amorphous WO3 with 4.1 OH per nm² (a model of tungsten's native oxide), carrying the product of O-H* + Ru(EtCp)(NC4H4) → O-Ru(EtCp)* + pyrrole, reaction Ru(EtCp)* + H2 → RuH* + EtCpH, slab cell with a surface area of 1.46 nm² | r2SCAN+rVV10 (remark: not checked against measurements; a lower path may exist; one patch of a glass that a learned potential made; the reference surface relaxed to a lower form) | energy of the transition state with respect to the separated reactants 0.96 eV